Task: estimate the r²SCAN result for an O atom (bonded to 1 In and 3 Zn; 2.49 Å from the defect) at interstitial H (charge +1; as a hydroxyl; nearest metals Zn at 2.4 Å, In at 2.5 Å, Zn at 2.5 Å, Ga at 2.6 Å and Zn at 2.7 Å) in a-InGaZnO (In:Ga:Zn = 3:2:1) (remark: such values missed their lab check; a learned potential made the glass; the sign means little, as η is near 1).
Answer: C_Q(¹⁷O) -2.26 MHz and asymmetry η_Q of the quadrupole coupling tensor 0.95

Task: estimate the r²SCAN result for an O atom (bonded to 1 Ga and 3 Zn at 1.85 to 2.06 Å) in a-InGaZnO (In:Ga:Zn = 2:1:3) (defect-free, melt-quenched sample 3) (remark: such values missed their lab check; a learned potential made the glass).
Answer: C_Q(¹⁷O) -2.87 MHz and asymmetry η_Q of the quadrupole coupling tensor 0.64

Q: What does r²SCAN give for an O atom (bonded to 2 In and 2 Zn; 3.82 Å from the defect) at interstitial H (charge -1; as a hydroxyl; nearest metals Zn at 2.3 Å, In at 2.5 Å, In at 2.7 Å, In at 2.8 Å and In at 2.9 Å) in a-In-Zn-O (cation ratio In:Zn = 2:1) (remark: such values missed their lab check; a learned potential made the glass; it may ionize in a larger cell; metals trap two of the electrons, and in HSE06 such forms are almost never as stable as charge +1)?
A: The C_Q(¹⁷O) is -2.50 MHz and the asymmetry η_Q of the quadrupole coupling tensor is 0.69.

Task: estimate the r²SCAN result for an O atom (bonded to 2 Ga and 1 Zn at 1.81 to 1.98 Å) in a-InGaZnO (In:Ga:Zn = 1:4:1) (defect-free, melt-quenched sample 3) (remark: such values missed their lab check; a learned potential made the glass).
Answer: C_Q(¹⁷O) 5.27 MHz and asymmetry η_Q of the quadrupole coupling tensor 0.41

Q: What does HSE06 on r2SCAN geometries give for an O atom (bonded to 3 In and 1 Zn at 1.98 to 2.33 Å) in a-InGaZnO (In:Ga:Zn = 2:3:1) (defect-free, melt-quenched sample 8) (remark: such values missed their lab check; a learned potential made the glass)?
A: The C_Q(¹⁷O) is 3.16 MHz.

Task: estimate the r²SCAN result for an O atom (bonded to 1 Ga and 3 Zn at 1.92 to 2.18 Å) in a-Ga-Zn-O (cation ratio Ga:Zn = 1:1) (defect-free, melt-quenched sample 4) (remark: such values missed their lab check; a learned potential made the glass).
Answer: C_Q(¹⁷O) -2.47 MHz and asymmetry η_Q of the quadrupole coupling tensor 0.71

Task: estimate the HSE06 on r2SCAN geometries result for an O atom (bonded to 2 In and 1 Ga at 1.81 to 2.16 Å) in amorphous In-Ga oxide (In:Ga = 3:1) (defect-free, quenched sample 7) (remark: such values missed their lab check; a learned potential made the glass).
Answer: C_Q(¹⁷O) 5.75 MHz

Task: estimate the r²SCAN result for an O atom (bonded to 4 In; 3.13 Å from the defect) at an O vacancy with one H 2.7 Å away (charge -1; as H on metal; the missing O was bonded to 2 In and 1 Ga; the metals nearest to the vacant site are In at 1.5 Å, Ga at 1.7 Å, In at 2.9 Å, Zn at 3.2 Å and In at 3.3 Å) in amorphous In-Ga-Zn oxide (In:Ga:Zn = 3:1:1) (remark: such values missed their lab check; a learned potential made the glass; metals trap two of the electrons, and in HSE06 such forms are almost never as stable as charge +1; includes a lasting rearrangement of the glass).
Answer: C_Q(¹⁷O) 3.04 MHz and asymmetry η_Q of the quadrupole coupling tensor 0.35